At the detailed balance with unit sticking on r2SCAN+rVV10//rev-vdW-DF2 level, Al(CH3)Br2 adsorbed on the Mo(111) surface (remark: the same calculation in rev-vdW-DF2 missed its lab check on binding energies) shows a lg(k_des/s⁻¹) at T = 200 °C of -26.3, a lg(k_des/s⁻¹) at T = 300 °C of -18.6 and a lg(k_des/s⁻¹) at T = 400 °C of -13.2.

At the detailed balance with unit sticking on optB88-vdW//rev-vdW-DF2 level, SiI3CH3 adsorbed on Si-terminated hexagonal MoSi2(10-11) (remark: the same calculation in rev-vdW-DF2 missed its lab check on binding energies) shows a lg(k_des/s⁻¹) at T = 200 °C of 9.2, a lg(k_des/s⁻¹) at T = 300 °C of 10.6 and a lg(k_des/s⁻¹) at T = 400 °C of 11.5.

According to detailed balance with unit sticking on r2SCAN+rVV10//rev-vdW-DF2, CHD* on Ru(10-15) (chd: 1,3-cyclohexadiene) (remark: the same calculation in rev-vdW-DF2 missed its lab check on binding energies) has a lg(k_des/s⁻¹) at T = 200 °C of -18.6, a lg(k_des/s⁻¹) at T = 300 °C of -12.3 and a lg(k_des/s⁻¹) at T = 400 °C of -7.9.